Computed values

Within r²SCAN+rVV10//rev-vdW-DF2, PF<sub>3</sub>-precovered Ir(111) (2.9 PF<sub>3</sub> per nm²) with adsorbed NH<sub>2</sub>NH (supercell area of 1.03 nm²) (remark: the same calculation in rev-vdW-DF2 missed its lab check on clean surfaces) is found to have an E<sub>f</sub> (vs. NH<sub>3</sub>(g), H<sub>2</sub>(g)) of 0.34 eV and a change in adsorption energy relative to the clean surface (positive = weaker binding) of 0.07 eV.